First-principles data

PET-MAD-S 1.6+D3(BJ) (machine-learned potential) predicts that Zn3SeTe2 (space group I-4m2) has a bulk modulus of 53 GPa.

MACE-MPA-0 (machine-learned potential) predicts that CdGa2SiO6 (space group R3) has a bulk modulus of 178 GPa.

HSE06 hybrid DFT gives MgLaPt2Al2 (space group P-3m1) a bulk modulus of 101 GPa.

PET-OMat-S (machine-learned potential) gives AuBPAs (space group Pmm2) a bulk modulus of 106 GPa.